First-principles data

Al4Te2SeS [No. 156], +1.5% biaxial strain in the (0001) plane | PBE+D3 | E_strained − E_unstrained 3.485 meV per atom | average in-plane stress (tensile positive) 1.336 GPa
BiGaAg6 [No. 25], -1.5% biaxial strain in the (001) plane | SevenNet-0 (machine-learned potential) | E_strained − E_unstrained 1.469 meV per atom | average in-plane stress (tensile positive) -0.794 GPa
Sn13Mn4Tb4Ca3 [No. 83] | GGA-PBE | volume 25 Å³/atom
AlIn3P4 [No. 25], on the lattice of In3AlAs4 | GGA-PBEsol | bulk modulus B_0 42 GPa
CoNi2GeSi2 [Pm], +1.5% biaxial strain in the (001) plane | PET-OMat-S (machine-learned potential) | volume 12 Å³/atom
Rb2BrI [No. 123], on the lattice of Cs2BrI | LDA | bulk modulus B_0 14 GPa
hcp Mg [No. 194], at 6 GPa | PW91 (remark: doubtful) | density of states within about 0.2 eV of the Fermi energy 0.339 states/eV per atom
Ni5Pt3CoFe3 [No. 25], +2% biaxial strain in the (001) plane | PET-OMat-S (machine-learned potential) | volume 13 Å³/atom
MgCd3S2Se2 [No. 35] | HSE06@PBE | computed direct gap E_g,dir 2.139 eV
Si5CGe4 [R3m], +2% uniaxial strain along [1-100] | PET-OMAD-S (machine-learned potential) | E_strained − E_unstrained 2.890 meV per atom | σ_uniaxial (tensile > 0) 2.380 GPa
Al2In3N5 [No. 160] | GGA-PBE | directionally averaged hole effective mass (harmonic mean) 0.228 m_e
SnHfO4 [No. 109] | r²SCAN | lowest zone-center optical phonon frequency (negative if imaginary) 74.76 cm^-1